An O atom (neighbours Ga at 1.87 Å (which has 4 O), Ga at 1.89 Å (4 O), Ga at 1.90 Å (5 O); 2.65 Å from the defect) at an O vacancy (charge 0; the missing O was bonded to 3 Ga; nearest metals Ga at 1.5 Å, Ga at 1.6 Å, Ga at 2.5 Å, Ga at 3.3 Å and Ga at 3.3 Å) in amorphous Ga2O3 (1 eV smearing, energy calibration from the experimental ZnO peak position) was studied in LAK with a full core hole on r2SCAN geometries (remark: not checked against measurements; a learned potential made the glass), where its peak cross-section of the O K-edge absorption (1st of 4 peaks) equals 1.57 Mb, its peak cross-section of the O K-edge absorption (2nd of 4 peaks) equals 0.70 Mb, its peak cross-section of the O K-edge absorption (3rd of 4 peaks) equals 0.65 Mb and its peak cross-section of the O K-edge absorption (4th of 4 peaks) equals 0.37 Mb.